DFT-r2SCAN gives Nb<sub>5</sub>O<sub>7</sub> (Pmm2, No. 25) a density of 6.53 g/cm³, an energy above competing phases of 91 meV/atom, a cohesive energy of 6.77 eV/atom and a states at Fermi level of 0.25 per eV per atom.

DFT-r2SCAN gives La<sub>2</sub>NiN<sub>3</sub> (Immm, No. 71) a largest atomic moment of 0.41 μB, a magnetisation of 0.13 T, a size of the spin polarisation at Fermi level of 82 % and a lead of parallel spins over the best other order of 11.1 meV per magnetic atom.

DFT-HSE06 gives YThAu<sub>2</sub>AlSn (P-4m2, No. 115) a theoretical band gap of 0.4 eV.

r²SCAN+rVV10 predicts that HgGaTeSeBr (Cm, No. 8) has an energy of formation of -0.5 eV/atom.

DFT-r2SCAN predicts that Mn<sub>2</sub>TaGa (P4/mmm, No. 123) has an energy of formation of -0.1 eV/atom.

DFT-r2SCAN predicts that V<sub>4</sub>As<sub>3</sub> (Cmcm, No. 63) (treated as non-magnetic) has an energy of formation of -0.6 eV/atom.

DFT-r2SCAN predicts that Fe<sub>2</sub>CoBe (F-43m, No. 216) has an energy of formation of 0.0 eV/atom.

DFT-r2SCAN predicts that L10 CoPd has a volume of 13 Å³/atom.

r²SCAN+rVV10 gives PdGa<sub>2</sub>Se<sub>4</sub> (I4/m, No. 87) an energy of formation of -0.6 eV/atom.

DFT-r2SCAN predicts that Ti<sub>3</sub>W<sub>5</sub>Co<sub>2</sub> (P4/mmm, No. 123) has a density of 13.06 g/cm³, an energy above competing phases of 51 meV/atom, a cohesive energy of 6.49 eV/atom and a states at Fermi level of 0.48 per eV per atom.

DFT-r2SCAN predicts that Cu<sub>2</sub>RuO<sub>6</sub> (P4<sub>2</sub>/mnm, No. 136) has a largest atomic moment of 0.70 μB, a magnetisation of 0.00 T, a size of the spin polarisation at Fermi level of 0.00 % and a lead of parallel spins over the best other order of -69 meV per magnetic atom.

DFT-r2SCAN predicts that a (11-26) slab of NASICON-type LiTi<sub>2</sub>(PO<sub>4</sub>)<sub>3</sub> (remark: perhaps lowered by a distortion) has a surface energy of 0.8 J/m2.

DFT-r2SCAN gives Mn<sub>2</sub>AuAl (F-43m, No. 216) a net moment of 0.0 μB/atom.

r²SCAN with spin-orbit coupling in second variation predicts that Lu<sub>2</sub>Fe<sub>9</sub>Ga (P-6m2, No. 187) has an orbital moment of the most magnetic atom in r2SCAN of 0.038 μB.

DFT-r2SCAN gives Sr<sub>4</sub>Mo<sub>3</sub>O<sub>10</sub> (I4/mmm, No. 139) a density of 5.87 g/cm³, an energy above competing phases of -1 meV/atom, a cohesive energy of 5.77 eV/atom and a states at Fermi level of 0.17 per eV per atom.

DFT-r2SCAN predicts that VWN<sub>3</sub> (Pmc2<sub>1</sub>, No. 26) has an energy of formation of -0.6 eV/atom.

DFT-r2SCAN predicts that PrGaAl (P-6m2, No. 187) has a volume of 24 Å³/atom.

r²SCAN+U gives CeCu2O4 (I41/a) a density of 6.91 g/cm³.

DFT-r2SCAN gives NbMoSn<sub>2</sub> (Cmmm, No. 65) a net moment of 0.0 μB/atom.

DFT-r2SCAN predicts that ordered Mg<sub>0.25</sub>Zn<sub>0.75</sub>S (I4/mmm, No. 139) has a shear modulus of 54 GPa and a Young's modulus of 135 GPa.

DFT-r2SCAN gives RhSCl (P6<sub>3</sub>mc, No. 186) a net moment of 0.0 μB/atom.

r²SCAN+DMFT at 600 K with a fixed double counting, paramagnetic gives FePd<sub>6</sub>Pt (Fm-3m, No. 225) (double counting: fixed, bands: r2scan, kelvin: 600) a paramagnet's gap by DMFT of 0.0 eV, a paramagnet's largest lasting local moment along one axis by DMFT of 3.16 μB and a largest instantaneous local moment along one axis by DMFT of 3.25 μB.

DFT-r2SCAN gives Ba<sub>3</sub>GaTiN<sub>4</sub> (Pnna, No. 52) a volume of 19 Å³/atom.

DFT-r2SCAN predicts that MnHfN<sub>2</sub> (Pna2<sub>1</sub>, No. 33) has a bulk modulus of 137 GPa.

DFT-r2SCAN gives ZrAu<sub>2</sub>Al<sub>2</sub> (I4/mmm, No. 139) a net moment of 0.0 μB/atom.

DFT-PBEsol predicts that Ti<sub>4</sub>Fe<sub>3</sub>Zn<sub>5</sub> (P-6m2, No. 187) has a volume of 14 Å³/atom.

DFT-r2SCAN gives a (001) slab of WGe<sub>2</sub> (Pnma, No. 62) a surface energy of 1.9 J/m2.

r²SCAN+rVV10 predicts that Cu<sub>4</sub>HgSi<sub>2</sub>Te<sub>7</sub> (C2, No. 5) has a net moment of 0.0 μB/atom.

HSE06+D3 gives YSbSe<sub>4</sub> (Pc, No. 7) a theoretical least direct gap of 1.05 eV and a density of 5.92 g/cm³.

DFT-r2SCAN gives ScV<sub>6</sub>O<sub>8</sub> (I-42m, No. 121) a volume of 10 Å³/atom.

r²SCAN+rVV10 gives YC (P-6m2) a largest atomic moment of 0.08 μB, a magnetisation of 0.04 T and a size of the spin polarisation at Fermi level of 30 %.

r²SCAN+rVV10 gives ScTeI<sub>7</sub> (P2<sub>1</sub>/c, No. 14) an energy of formation of -0.7 eV/atom.